Calculated properties

## KAuS2 in C2/m, monoclinic
HSEsol results
formation energy: -0.59 eV per atom

## cubic perovskite PbZrO3
r²SCAN results
formation energy: -2.65 eV per atom